crystal; symmetry; case; method; remark; result
SnGeSi10; Cm; +1.5% shear strain between [001] and [010]; DFT (PBE); -; "strain energy 0.885 meV per atom; shear stress σs 0.866 GPa"
Ti5MoN6; C2/m; -2.4% uniaxial strain along [001]; GFN1-xTB (tight binding); -; "strain energy 2.741 meV per atom; axial stress under uniaxial loading (tensile positive) -4.344 GPa"
wurtzite BeO; P63mc; +1.5% uniaxial strain along [0001]; SevenNet-l3i5 (machine-learned potential); -; "strain energy 2.106 meV per atom; axial stress under uniaxial loading (tensile positive) 6.403 GPa"
trigonal Sn2GeTe3; P-3m1, no. 164; +1% biaxial strain in the (11-20) plane; PET-MAD-S 1.6 (machine-learned potential); -; "strain energy 1.550 meV per atom; mean in-plane stress (negative in compression) 0.788 GPa"
trigonal Au3CsSe2; P-3m1, no. 164; -2.25% biaxial strain in the (10-10) plane; r2SCAN meta-GGA; -; "strain energy 1.412 meV per atom; mean in-plane stress (negative in compression) -0.331 GPa"
hexagonal AlTa8ZrC6; P-6m2, no. 187; +1.6% biaxial strain in the (0001) plane; SevenNet-l3i5 (machine-learned potential); -; "strain energy 6.833 meV per atom; mean in-plane stress (negative in compression) 5.028 GPa"
orthorhombic HgGeSe2; Pmn21, no. 31; +1.2% biaxial strain in the (001) plane; PET-MAD-S 1.6+D3(BJ) (machine-learned potential); doubtful: it relaxed to a cell whose proportions differ from the given one's by over 8%; "strain energy 1.212 meV per atom; mean in-plane stress (negative in compression) 0.639 GPa"
monoclinic SnSSe; Cm, no. 8; +1.6% biaxial strain in the (001) plane, other dimensions held; PET-OMat-S+D3(BJ) (machine-learned potential); -; "strain energy 5.490 meV per atom; mean in-plane stress (negative in compression) 2.157 GPa"
monoclinic ordered In0.5Ga1.5O3; Cm, no. 8; +2% biaxial strain in the (010) plane; SevenNet-l3i5 (machine-learned potential); -; "strain energy 7.724 meV per atom; mean in-plane stress (negative in compression) 5.089 GPa"
Au3InBi; P2/m; -1% biaxial strain in the (001) plane; SevenNet-l3i5 (machine-learned potential); -; "strain energy 0.381 meV per atom; mean in-plane stress (negative in compression) -0.269 GPa"
monoclinic ordered HfSSe0.5Te0.5; Cm, no. 8; +2.25% shear strain between [010] and [100]; DFT-LDA; -; "strain energy 0.678 meV per atom; shear stress σs 0.439 GPa"
hexagonal Sr2BaCl6; P-6, no. 174; -3% biaxial strain in the (0001) plane; r2SCAN meta-GGA; -; "strain energy 12.22 meV per atom; mean in-plane stress (negative in compression) -2.442 GPa"
tetragonal ordered Zr0.75Ti0.25O2; I-42m, no. 121; +1% biaxial strain in the (001) plane; rigid-ion Morse (force field); -; "strain energy 4.247 meV per atom; mean in-plane stress (negative in compression) 5.966 GPa"
GaCuBr4; -; sheet, +2% biaxial strain in its plane; optB88-vdW; -; "strain energy 4.729 meV per atom; avg. in-plane σ2D (tension > 0) 0.859 N/m"
wurtzite MgTe; -; +2% biaxial strain in the (0001) plane; DFT (PBEsol); -; "strain energy 4.989 meV per atom; mean in-plane stress (negative in compression) 1.154 GPa"
orthorhombic Al2NiLa; Cmmm, no. 65; +0.75% biaxial strain in the (001) plane; SevenNet-l3i5 (machine-learned potential); -; "strain energy 0.833 meV per atom; mean in-plane stress (negative in compression) 0.873 GPa"
monoclinic Ge5Si9; C2, no. 5; -0.8% biaxial strain in the (001) plane; GFN1-xTB (tight binding); -; "strain energy 1.304 meV per atom; mean in-plane stress (negative in compression) -1.147 GPa"
trigonal ordered ZnS0.5Se0.5; P3m1, no. 156; -1.2% biaxial strain in the (0001) plane; DFT-LDA; -; "strain energy 2.886 meV per atom; mean in-plane stress (negative in compression) -1.932 GPa"
monoclinic ordered In2.5Al0.5N2P; Cm, no. 8; +2.4% uniaxial strain along [100]; MACE-MPA-0+D3(BJ) (machine-learned potential); -; "strain energy 2.830 meV per atom; axial stress under uniaxial loading (tensile positive) 2.210 GPa"
Ge3Si5; P3m1; -1% biaxial strain in the (0001) plane; PET-MAD-S 1.6 (machine-learned potential); -; "strain energy 2.691 meV per atom; mean in-plane stress (negative in compression) -2.067 GPa"
trigonal SnGa2Co6Mn3; P-3m1, no. 164; -3.6% uniaxial strain along [0001]; CHGNet 0.3.0 (machine-learned potential); -; "strain energy 7.540 meV per atom; axial stress under uniaxial loading (tensile positive) -5.685 GPa"
tetragonal ordered Ba0.5Sr0.5MoO3; P4/mmm, no. 123; -3.6% biaxial strain in the (001) plane; PET-OMat-S (machine-learned potential); -; "strain energy 27.91 meV per atom; mean in-plane stress (negative in compression) -10.86 GPa"
orthorhombic AlCu2Ni; Cmmm, no. 65; +3% biaxial strain in the (010) plane; EAM (force field); doubtful: it relaxed to a cell whose proportions differ from the given one's by over 8%; "strain energy 2.879 meV per atom; mean in-plane stress (negative in compression) 1.043 GPa"
monoclinic ordered Ga0.75Al0.25P0.25As0.75; Cm, no. 8; +1.6% biaxial strain in the (010) plane; SevenNet-l3i5+D3(BJ) (machine-learned potential); -; "strain energy 4.521 meV per atom; mean in-plane stress (negative in compression) 2.036 GPa"